Calculations on a missing O atom (V_O) in CaZr₂TeO₈ (Cmmm) (Wyckoff site 4i, x = 0, y = 0.32, z = 0) with r2SCAN with HSE06 band edges yield a number of unpaired electrons in the +2 charge state of 0.00, a number of unpaired electrons in the +1 charge state of 1 and a number of unpaired electrons in the 0 charge state of 0.00. With DFT-r2SCAN, we obtain for a random solid solution of W₀.₅Mo₀.₅C (P6̄m2) a volume of 10 Å3/atom. Calculations on the (001) face of chalcopyrite ZnSnN₂ (outermost layer Sn (out of ZnSn), subsurface 2 N, from the bulk band edges) with DFT-r2SCAN yield an ionization energy of 5.3 eV. Calculations on the (114) face of Nd₄PdO₇ (P1̄) (outermost layer O, subsurface Nd₄PdO₅) with DFT-r2SCAN yield a vertical relaxation of surface oxygen (negative towards the centre of the slab) of -0.46 Å. With DFT-r2SCAN, we obtain for B and W on each other's sites in alpha-WB (I41/amd) (charge: 0) (remark: ends as another defect, in which an exchanged atom lies far from the site that it was given) a ΔE for site exchange of a nearby atom pair of 8.73 eV. With DFT-r2SCAN, we obtain for the (001) face of DyCd₃ (Cmcm) (outermost layer DyCd₃, subsurface DyCd₃) a vacuum work function of 3.8 eV. With DFT-r2SCAN, we obtain for the (101) face of Be₂SnSiAs₄ (I4̄) (outermost layer Be, subsurface As and Sn, from the bulk band edges) a CBM depth below vacuum of 4.2 eV. Calculations on La at the Sr position (La_Sr) in SrTe₂F₁₀ (C2/c) with DFT-HSE06 yield a (-1/+1) level relative to the valence band maximum of 4.63 eV and a (-1/+1) level's depth below the conduction band minimum of 1.93 eV. With r2SCAN with HSE06 band edges, we obtain for Mg at the Tb position (Mg_Tb) in TbErAg₂Se₄ (Cmm2) (under the most favorable growth conditions for the defect) a defect formation energy at mid-gap of -0.11 eV. Calculations on Li at the Pb position (Li_Pb) in Na₂PbI₄ (Cmmm) (under the most favorable growth conditions for the defect) with r2SCAN+rVV10 with HSE06 band edges (remark: further charges may be stable) yield a defect formation energy at mid-gap of 0.49 eV. With DFT-r2SCAN, we obtain for a random solid solution of AlNb₀.₃₅Ta₀.₆₅O₄ (C2/m) a mixing energy per atom (ΔE_mix) of 0.3 meV/atom, a regular solution parameter Ω of 0.007 eV per shared site, a ρ of 5.68 g/cm^3 and an excess volume over the linear Vegard interpolation between end members of 0.0 %. With r2SCAN+rVV10 with HSE06 band edges, we obtain for Te on the Se site (Te_Se) in Ag₂Al₂Te₃Se (C2) (under the most favorable growth conditions for the defect) a defect formation energy at mid-gap of -0.05 eV. Calculations on the (011̄) face of Na₂MnP₂O₇ (P1̄) (outermost layer NaO, subsurface O, from the bulk band edges) with r2SCAN+U yield a CBM depth below vacuum of 1.6 eV. With DFT-HSE06, we obtain for the C-Cu pair (C_O–Cuᵢ) in α-Al₂O₃ (remark: the host may rearrange around C_O–Cu_i(-3); a level of C_O–Cu_i may be missing) a (-3/-1) level relative to the valence band maximum of 7.95 eV and a (-3/-1) level's depth below the conduction band minimum of 0.16 eV. Calculations on N at the S position (N_S) in ordered ZnSe₀.₇₅S₀.₂₅ (P4̄3m) with DFT-HSE06 yield a (-1/0) level relative to the valence band maximum of 0.12 eV and a (-1/0) level's depth below the conduction band minimum of 2.46 eV. Calculations on InTiS₂ (P3m1) with r2SCAN+rVV10 yield a geometric thickness of one layer (without vdW radii) of 5.54 Å, a relaxation strain of the exfoliated layer of 0.4 %, a layer-to-layer distance in the crystal of 8.44 Å and a shortest distance between atoms in adjacent layers of 3.38 Å. With r2SCAN+rVV10 with HSE06 band edges, we obtain for a missing K atom (V_K) in KDyS₂ (R3̄m) (under the most favorable growth conditions for the defect) a defect formation energy at mid-gap of 0.16 eV. Calculations on F on O's site in YBiO3 (Pnma) (site 8d at 0.18 0.57 0.66) with r2SCAN with HSE06 band edges yield a (0/+1) level relative to the valence band maximum of 2.82 eV, a (0/+1) level's depth below the conduction band minimum of 1.12 eV, a (-1/0) level relative to the valence band maximum of 2.85 eV and a (-1/0) level's depth below the conduction band minimum of 1.09 eV. Calculations on a random solid solution of Sc₀.₂₅Mn₀.₇₅B₂ (P6/mmm) with DFT-r2SCAN yield an average Sc–B bond length of 2.40 Å and an average Mn–B bond length of 2.36 Å. With DD-RSH-CAM, we obtain for Te on the Zn site (Te_Zn) in ordered ZnTe₀.₅Se₀.₅ (P3m1) (1b site (1/3, 2/3, 0.47)) a (+1/+2) level relative to the valence band maximum of 0.35 eV, a (+1/+2) level's depth below the conduction band minimum of 1.62 eV, a (0/+1) level relative to the valence band maximum of 0.76 eV, a (0/+1) level's depth below the conduction band minimum of 1.21 eV, a (-1/0) level relative to the valence band maximum of 1.37 eV and a (-1/0) level's depth below the conduction band minimum of 0.59 eV. Calculations on P at the C position (P_C) in 4H-SiC (Wyckoff position 2a (0, 0, 0.19)) with r2SCAN with HSE06 band edges (remark: further charges may be stable) yield a (0/+1) level's depth below the conduction band minimum of 0.05 eV. Experiment gives SiC (4H, P63mc) a defect level below the conduction band of 93 meV, or 0.093 eV (for P, 300 K, donor, cubic site). Calculations on the (100) surface of K2NaTlF6 (Fm-3m) (ending in half a plane of K2F2 over NaTlF4, from the bulk band edges) with DFT-r2SCAN yield a CBM depth below vacuum of 2.9 eV. With DFT-HSE06, we obtain for Ca on La's site next to interstitial H in rhombohedral LaAlO3 (R-3c) a binding energy Eb for neutral defects (isolated defects minus complex) of 5.54 eV. Calculations on gamma-TeO₂ with DFT-r2SCAN yield a hull distance of 0.0 meV/atom, a cohesive energy Ec of 3.71 eV atom⁻¹, a ρ of 5.58 g/cm^3 and an E_form (SOC) of -1.038 eV atom⁻¹. In experiments on TeO2 (P41212), the cohesive energy is 241.8 kcal/mol and the formation enthalpy is -78 kcal/mol (298 K). In experiments on TeO2 (phase not stated), the density is 5.89 g/cm³ (given as specific gravity).